## CaZn2In in Pmma, (100) surface, ending in Zn over CaZnIn and, on the other side, ending in CaZnIn over Zn
r2SCAN meta-GGA results
surface energy averaged over both terminations: 0.88 J/m2
mean tensile surface stress averaged over in-plane directions: 1.3 N/m

## hexagonal Nb$_{3}$Te$_{4}$ (niobium telluride) in P6$_{3}$/m, hexagonal, (21-30) slab, terminated by a half layer of Te over Nb, Te, Nb, Nb, Te, a half layer of Te, a half layer of Te, Te, Nb and Nb and, on the other side, terminated by Nb over a half layer of Te, a half layer of Te, Nb, Te, Nb, Nb, Te, 2 Te, a half layer of Te and Te
r2SCAN+rVV10 results
surface energy averaged over both terminations: 0.80 J/m2
mean tensile surface stress averaged over in-plane directions: 0.5 N/m

## YAg2 in I4/mmm, (101) surface, ending in Y over Ag and, on the other side, ending in Ag over Ag
r2SCAN meta-GGA results
surface energy averaged over both terminations: 1.39 J/m2
mean tensile surface stress averaged over in-plane directions: 1.3 N/m

## orthorhombic Tc-Al compound TcAl$_{6}$ in Cmcm, orthorhombic, (001) slab, terminated by a half layer of Al over 2 Al and, on the other side, terminated by a half layer of Al over TcAl$_{2}$
r2SCAN meta-GGA results
surface energy averaged over both terminations: 1.52 J/m2
mean tensile surface stress averaged over in-plane directions: 1.7 N/m

## PdSi3P4 in I-42m, (110) surface, ending in PdSiP2 over Si2P2 and, on the other side, ending in Si2P2 over PdSiP2
r2SCAN meta-GGA results
surface energy averaged over both terminations: 0.70 J/m2
mean tensile surface stress averaged over in-plane directions: 0.1 N/m

## V5SiB2 in I4/mcm, (110) surface, ending in half a plane of V over V2Si2 and, on the other side, ending in half a plane of V over B
r2SCAN meta-GGA results
surface energy averaged over both terminations: 3.50 J/m2
mean tensile surface stress averaged over in-plane directions: 2.6 N/m

## hexagonal Mn$_{3}$Ru$_{3}$ZnP$_{4}$ (manganese ruthenium zinc phosphide) in P-6m2, hexagonal, (0001) slab, terminated by Ru$_{3}$P$_{3}$ over Mn$_{3}$ZnP and, on the other side, terminated by Mn$_{3}$ZnP over Ru$_{3}$P$_{3}$
r2SCAN meta-GGA results
surface energy averaged over both terminations: 1.59 J/m2
mean tensile surface stress averaged over in-plane directions: -1.0 N/m

## Sr3MoO6 in R-3, (11-20) surface, ending in SrO (out of SrO2) over SrO2, 2 O, 2 Mo, 2 O, SrO2, SrO2 and 2 Sr and, on the other side, ending in O (out of SrO2) over 2 Sr
r2SCAN meta-GGA results
surface energy averaged over both terminations: 0.80 J/m2
occupied surface-state level above the bulk VBM: 0.39 eV
mean tensile surface stress averaged over in-plane directions: 0.4 N/m